Simulation summary

NbN in P6̄m2, neutral missing nitrogen atom (v(N)) by RPBE on r2SCAN geometries (remark: not checked against measurements) -> E_form vs. N₂ 3.73 eV